First-principles data

We ran CHGNet 0.3.0 (machine-learned potential) on lithium nickel oxide in P4/mmm and found that its G_VRH is 37.76 GPa, its VRH-averaged elastic modulus E is 102.1 GPa, its C11 is 180.1 GPa, its C12 is 93.39 GPa, its C13 is 64.75 GPa and its C33 is 230.3 GPa.